r2SCAN+rVV10 predicts that CdCl₄KRb [I4mm, no. 107] has a mean Bader basin volume V_Bader of Rb of 28.8 Å³, a mean Bader basin volume V_Bader of K of 23.3 Å³, a mean Bader basin volume V_Bader of Cd of 15.0 Å³ and a mean Bader basin volume V_Bader of Cl of 33.9 Å³.

DFT (r2SCAN) gives Cu3Ag [C2/m] an enthalpy of formation of 0.09 eV per atom.

r2SCAN+U+rVV10 predicts that CsTi(C₂O₄)₂·5H₂O [P2₁/m, no. 11] has a shortest H–O distance of 0.97 angstrom, a shortest C–O distance of 1.24 angstrom, a shortest Ti–O distance of 2.07 angstrom and a shortest Cs–O distance of 3.07 angstrom.

r2SCAN+rVV10 predicts that Au₂Bi₂Ca [P2₁/m, no. 11] has a reflectance at a wavelength of 450 nm of 56 %, a reflectance at a wavelength of 550 nm of 56 %, a reflectance at a wavelength of 633 nm of 57 % and a reflectance at a wavelength of 650 nm of 57 %.

DFT (r2SCAN) gives Au6Zn2In [C2/m] a reflectance at a wavelength of 450 nm of 73 %, a reflectance at a wavelength of 550 nm of 83 %, a reflectance at a wavelength of 633 nm of 84 % and a reflectance at a wavelength of 650 nm of 84 %.

DFT (r2SCAN) gives ordered Hf₀.₅Ti₀.₅P [P6̄m2, no. 187] a V_zz(Hf) of -7.48 ×10²¹ V/m², a quadrupole asymmetry parameter for hafnium of 0.00, a magnitude of C_Q(Hf) of 609 MHz, a position of the highest-frequency peak in the hafnium NQR spectrum of 131 MHz, a V_zz(Ti) of -2.00 ×10²¹ V/m² and a quadrupole asymmetry parameter for titanium of 0.00.

DFT (r2SCAN) gives Ag₂InSc₈ [C2/m, no. 12] a shortest Sc–Ag distance of 2.74 angstrom and a shortest Sc–In distance of 3.03 angstrom.

DFT (r2SCAN) gives Cu₂H₂NaO₁₀Se₂ [C2/m, no. 12] a V_zz(Se) of 6.09 ×10²¹ V/m² and a quadrupole asymmetry parameter for selenium of 0.58.

DFT (r2SCAN) predicts that ScZn11Al [C2/m] has a Sc-3d N(E_F) per eV per Sc atom of 0.75, a Zn-3d N(E_F) per eV per Zn atom of 0.006 and an Al-3p N(E_F) per eV per Al atom of 0.24.

r2SCAN+rVV10 predicts that Mn₂SeTe₂ [R3̄m, no. 166] has a magnetic moment per atom of 1.60 μ_B/atom.

DFT (r2SCAN) gives Ho4TiO4Se4 [C2/m] a ΔE(VB1–VB2) of 0.10 eV.

DFT (r2SCAN) predicts that Cs3As2F9 [P-3m1] has an occupation n_2p per F atom of 5.6 and a centroid of the occupied F 2p PDOS (E_VBM = 0) of -4.64 eV.

DFT (r2SCAN) gives Ir₃Ru₂ [P2₁/m, no. 11] an unscreened Drude ħω_p of 7.51 eV, a lowest bare plasma energy over all polarisations of 7.05 eV, an absorptance averaged over the solar spectrum in the opaque limit of 27 %, a fraction of daylight transmitted by a 10-nm-thick film of 8 %, a spectral width of the hyperbolic regime of 0.00 eV and a mean interband ε″ (800–2500 nm) of 47.

r2SCAN+U predicts that Fe₃Li₃NiO₈ [R3̄m, no. 166] has a V_zz(Li) of 0.047 ×10²¹ V/m², a quadrupole asymmetry parameter for lithium of 0.81, a magnitude of C_Q(Li) of 0.046 MHz, a position of the highest-frequency peak in the lithium NQR spectrum of 0.025 MHz, a V_zz(Ni) of -1.50 ×10²¹ V/m² and a quadrupole asymmetry parameter for nickel of 0.00.

DFT (r2SCAN) predicts that CoMn₆Ni [P4/mmm, no. 123] has an unscreened Drude ħω_p of 3.25 eV, a ħω of the lowest plasmon of 13.02 eV, an absorptance averaged over the solar spectrum in the opaque limit of 41 %, a fraction of daylight transmitted by a 10-nm-thick film of 14 % and a mean interband ε″ (800–2500 nm) of 27.

DFT (r2SCAN) predicts that BaMg₂Pt₃ [P6/mmm, no. 191] has an Im ε_inter at ħω = 3 eV of 8.6 and an Im ε_inter at ħω = 5 eV of 5.2.